DFT results

compound  space group  system  method  remark  average Fermi velocity [10⁵ m/s]
α-Ta2C  P-3m1  +3.6% shear strain between [11-20] and [1-100]  r2SCAN  doubtful  4.496
Ir-Rh compound IrRh  Pmmn  -  PBEsol  doubtful  4.800